First-principles data

- *CH3CNC + *O → *CH2CNC + *OH on Ru(10-15): RPBE//rev-vdW-DF2 activation barrier from the separately adsorbed reactants 1.72 eV
- *CH3C + *O → *CH2C + *OH on Mo(110): rev-vdW-DF2 (remark: this method missed its lab check) activation barrier from the separately adsorbed reactants 1.58 eV